Computed values

[r²SCAN] O vacancy near the o-HfO2(100)/a-Al2O3 interface, 5.9 Å into the orthorhombic HfO2 from interface 1, at a site bonded to 3 Hf (remark: one site in one model; the defect moves or rebonds away from this site; the same calculation in HSE06 missed its lab check): position of the +2/0 level above the valence-band top of orthorhombic HfO2 = 3.92 eV
[HISS] complex of one oxygen vacancy and 2 fluorine atoms near the interface of orthorhombic-phase HfO2(100) on amorphous SiO2, 0.3 Å into the orthorhombic HfO2 from interface 1 (remark: one site in one model; a metastable level in HSE06; involves a charge at which the stack's own anions bond to each other; the same calculation in HSE06 missed its lab check): position of the +2/+1 level above the valence-band top of orthorhombic HfO2 = 2.35 eV